First-principles data

Q: What does GGA-PBEsol give for Na2SiSe3 in Cmc21?
A: The ΔEf is -0.80 eV atom⁻¹.

Q: What does MS1 give for P3 Rh4 Sr1 in No. 123 (+3.6% [110]/[001] shear strain)?
A: The density of states within about 0.2 eV of the Fermi energy is 0.319 states/eV per atom.

Task: estimate the PET-OMAD-S+D3(BJ) (machine-learned potential) result for Cd3 Te8 Zn5 in No. 160.
Answer: bulk modulus K 50 GPa

Task: estimate the GGA-PBEsol result for Fe1 Lu1 Mo1 in No. 74.
Answer: theoretical density 11.04 g/cc, mean nearest-neighbour (NN) spacing 2.716 angstrom, a-axis length 5.127 angstrom, b 5.305 angstrom, cell length c 7.230 angstrom and Lu-site bond length averaged over the 16 nearest neighbours 3.072 angstrom